Simulation summary

## RuAl (ruthenium monoaluminide) (space group No. 221), Cl randomly substituted for Ru, 11.8 defects per 100 lattice sites, i.e. 24% of the Ru sublattice
LDA on PBEsol geometries results
remark: the lattice partly rebuilt itself on relaxing
density of states at the Fermi level: 0.36 states/(eV atom)

## NiAl (space group Pm-3m), free-standing 0.91 nm diameter [100] nanowire, 16 atoms per repeat, as Al8Ni8
RPBE on rescaled r2SCAN geometries results
remark: functionals differ widely on its moments
density of states at the Fermi level: 0.911 states/(eV atom)

## CoSi2 (space group Fm-3m), free-standing 1.24 nm thick (100) film, 9 atomic layers, both faces Si-terminated, with 7.1 N atoms/nm² adsorbed in an ordered layer on the top face
r2SCAN meta-GGA results
density of states at the Fermi level (per atom of the conductor): 0.246 states/(eV atom)

## cubic Ir (space group Fm-3m, No. 225), unsupported (100) film with a thickness of 0.77 nm, made, 4 atomic layers, with 6.7 O atoms/nm² adsorbed in an ordered layer on the top face
RPBE on rescaled r2SCAN geometries results
density of states at the Fermi level (per atom of the conductor): 1.37 states/(eV atom)

## orthorhombic PtSi (space group Pnma, No. 62), randomly located silicon vacancy defects (V_Si), 12.0 per 100 lattice sites, or 24% of the Si sites
DFT (PBEsol) results
remark: the perfect host distorts too; a cell changed shape, which a film might not allow
density of states at the Fermi level: 0.32 states/(eV atom)